First-principles data

Crystal & Case & Method & Result \\
\hline
α-cristobalite SiO2(101) with 4.9 single silanols per nm² & reaction O-Ti(OEt)3* + H → O-Ti(OEt)2* + EtOH (ligand's removal by a hydrogen atom; following O-H* + Ti(OEt)4 → O-Ti(OEt)3* + EtOH; the grafted Ti is bonded to one O of the surface), 1.63 nm² cell & r²SCAN+rVV10 & E$_{HOMO}$ (slab, vs. vacuum, after reaction, any gas product removed) -3.63 eV; position of the reacted slab's lowest empty electronic state relative to E$_{vac}$ after release of any product gas -2.04 eV; net change over the step in the simulation cell's out-of-plane dipole (positive outwards, initial surface to final surface, any gas-phase product removed) -0.33 e Å \\
β-Si$_{3}$N$_{4}$(10$\bar{1}$0) slab capped with 4.5 NH$_{2}$/nm² and 4.5 NH/nm² & etch step (*N)2SiF2 + HF(g) → (*N)SiF3 + *NH (HF breaking the Si-N back bond, with a neighbouring group of the surface as the proton's relay; once the site has reacted with 1 HF), cell area 1.32 nm² & r²SCAN+rVV10 & HOMO level of the slab before the etch step (E$_{vac}$ = 0) -4.94 eV; E$_{LUMO}$ (slab, before reaction, vs. vacuum) -0.83 eV; change Δp in the outward component of the cell's electric dipole moment from the starting surface to the final state with products adsorbed 0.05 e Å \\